Simulation summary

o-hafnium oxide [Pca2_1], Ti-for-Hf substitution (Ti_Hf), charge -2, spin 1, about C1 symmetry, nucleus: Hf with 7 O at 2.06 to 2.23 Å, 3.38 Å from the atom with the most spin
functional: HSE06
remark: hardly checked against measurements for such a metal; the electron may be partly the host's own; the isotropic part lacks core polarization
¹⁷⁷Hf isotropic hyperfine parameter a_iso: 3.44 MHz
axial part (A∥ − A_iso)/2 of the ¹⁷⁷Hf hyperfine tensor: -0.11 MHz